PBEsol predicts that NpNi2Si2 [I4/mmm] (+2.25% biaxial strain in the (110) plane, other dimensions held) (remark: doubtful) has an E(ε) − E(0) of 15.83 meV/atom and a mean in-plane stress σ_∥ (positive = tensile) of 7.315 GPa.

rVV10 predicts that Ca6SO2Cl6 [#162] has a theoretical E_g of 3.68 eV.

r2SCAN predicts that Cs3Cu2Cl3IBr [I-4m2] has a mean atomic volume of 34.7 Å^3/atom.

HSE06+D3 gives 1T-HfSe2 [#164] (uniaxial strain ∥ [0001]: +3%, transverse dimensions constant) an average nearest-neighbor distance of 2.661 Å, a shortest Se–X distance (X in the first shell) of 2.661 Å and a maximum distance from Se to its first-shell neighbors of 2.661 Å.